Computed values

compound & symmetry & theory & result \\
\hline
orthorhombic SrY$_{2}$H$_{8}$ & #71 & DFT-r2SCAN & mean Bader atomic volume of strontium 16.7 Å3; mean Bader atomic volume of yttrium 14.0 Å3; mean Bader atomic volume of hydrogen 8.6 Å3 \\
tetragonal V$_{4}$Ru$_{5}$Si & #123 & DFT-r2SCAN & mean Bader atomic volume of vanadium 9.2 Å3; mean Bader atomic volume of ruthenium 17.0 Å3; mean Bader atomic volume of silicon 10.2 Å3 \\
BaSrMgWO6 & F-43m & DFT-r2SCAN & mean Bader atomic volume of barium 20.5 Å3; mean Bader atomic volume of strontium 16.5 Å3; mean Bader atomic volume of magnesium 4.5 Å3; mean Bader atomic volume of tungsten 8.4 Å3; mean Bader atomic volume of oxygen 13.2 Å3 \\
tetragonal Sr$_{3}$In & #123 & DFT-r2SCAN & mean Bader atomic volume of strontium 39.9 Å3; mean Bader atomic volume of indium 59.7 Å3 \\